Simulation summary

[LDA] HfMoCN in Pmn21: density of states N(E) averaged over approximately EF ± 0.2 eV = 0.550 states/eV per atom
[HSE06] Hf3ZrAl2 in P-3m1, on the lattice of Hf3NbAl2: density of states N(E) averaged over approximately EF ± 0.2 eV = 0.609 states/eV per atom
[rev-vdW-DF2] HfTa2Al4 in I4/mmm (remark: doubtful: the average over energy may be far from the value at the Fermi level itself, and can even change the other way): density of states N(E) averaged over approximately EF ± 0.2 eV = 0.334 states/eV per atom
[PBEsol] Zr2InZn in P4/mmm: density of states N(E) averaged over approximately EF ± 0.2 eV = 0.848 states/eV per atom, avg. Fermi velocity vF = 2.928 10⁵ m/s, shear modulus (VRH average) = 46.06 GPa, polycrystalline Young's modulus (Hill) = 120.9 GPa, second-order elastic constant C11 = 144.2 GPa, second-order elastic constant C12 = 88.40 GPa
[r²SCAN+D4] Al5P3Bi2 in R3m: density of states N(E) averaged over approximately EF ± 0.2 eV = 0.071 states/eV per atom
[HSE06] YbWO4 in Cmmm: density of states N(E) averaged over approximately EF ± 0.2 eV = 0.480 states/eV per atom
[optB88-vdW] Mo2SSeTe2 in Pm: density of states N(E) averaged over approximately EF ± 0.2 eV = 0.280 states/eV per atom
[MS-B86bl] YGaAl2 in P4/mmm: density of states N(E) averaged over approximately EF ± 0.2 eV = 0.397 states/eV per atom
[r2SCAN] Ca2Au3Ga in Pmm2 (remark: doubtful): density of states N(E) averaged over approximately EF ± 0.2 eV = 0.457 states/eV per atom
[r2SCAN] LaYCuZn in P4mm: density of states N(E) averaged over approximately EF ± 0.2 eV = 0.887 states/eV per atom, avg. Fermi velocity vF = 3.364 10⁵ m/s, free-carrier plasma energy averaged over all directions = 4.144 eV, in-plane Drude plasma frequency = 4.353 eV, c-axis unscreened plasma energy = 3.691 eV, (ρλ)_avg over directions = 13.38 10⁻¹⁶ Ω m²
[r2SCAN] ordered GaAs0.4Sb0.6 in Imm2, in the In5As2Sb3 lattice: density of states N(E) averaged over approximately EF ± 0.2 eV = 0.028 states/eV per atom
[r2SCAN] ZrOsSn in P-62m: density of states N(E) averaged over approximately EF ± 0.2 eV = 0.376 states/eV per atom